Simulation summary

| crystal | system | experiment | method | remark | surface energy [J/m2] |
|---|---|---|---|---|---|
| hexagonal close-packed lead | (101̄0) surface plane, 17.9 Å film | Pb (Fm-3m): mean surface energy 0.56 J/m² (generally measured just below melting point) | r²SCAN | doubtful: this method may have relaxed the cell to another structure than the given one | 0.30 |